DFT results

formula & space group & theory & remark & formation energy [eV per atom] \\
\hline
Si3Te4 & C2/m & MS2 & doubtful: it includes the strain energy of another functional's geometry & 0.22 \\
Cr7NiMo8B8 & Cm & PET-OMat-S (machine-learned potential) & - & -0.30 \\
K2MgGeS4 & I-42m & HSE06 & - & -1.13 \\
Ag6Al & R-3 & SevenNet-0 (machine-learned potential) & - & -0.05 \\
NaAg2TlSe2 & P-3m1 & PBEsol & - & -0.38 \\
SrRuAgP & P4/nmm & mBEEF & doubtful: it includes the strain energy of another functional's geometry & -0.68 \\
Mg4Hf4Sb3As & Amm2 & PBEsol & - & -0.46 \\
Ni5Al3 & Cmmm & LDA & - & -0.61 \\
Sr2CuPAs & Cmc21 & HSE06 & doubtful: it includes the strain energy of another functional's geometry & -0.88 \\
Fe2HfF8 & I-42m & r2SCAN & - & -3.13 \\
InGa3AlP5 & Imm2 & PBEsol & - & -0.39 \\
Ni2BiSbP2 & P21 & PET-OMat-S (machine-learned potential) & - & -0.17 \\
Sc6PAs5 & C2/m & SG4 & doubtful: it includes the strain energy of another functional's geometry & -1.41 \\
Ra2IBr7 & P1 & PET-MAD-S 1.6 (machine-learned potential) & - & -1.64 \\
MnRhCoGa & F-43m & HSE06 & doubtful: it includes the strain energy of another functional's geometry & -0.51 \\
Ac4Se2TeSH4 & C2/m & PET-OMat-S+D3(BJ) (machine-learned potential) & - & -1.48 \\
HfTi3O8 & Immm & PBEsol & - & -3.19 \\
Ga5PAs2Sb2 & Cm & MACE-MPA-0 (machine-learned potential) & - & -0.27 \\
KLi2As & Pmmn & PBEsol & - & -0.58 \\
Au2FeCoF12 & P-1 & rev-vdW-DF2 & - & -1.49 \\
VIr2Zn & P4/mmm & rev-vdW-DF2 & doubtful: it includes the strain energy of another functional's geometry & -0.40 \\
Ta2NbCo2Cu & I4/mmm & HSE06 & - & 0.21 \\
Sn3WSe8 & P-3m1 & optB88-vdW & doubtful: it includes the strain energy of another functional's geometry & -0.26 \\
HfPd5Cu2 & I4/mmm & N12 & doubtful: it includes the strain energy of another functional's geometry & -0.51 \\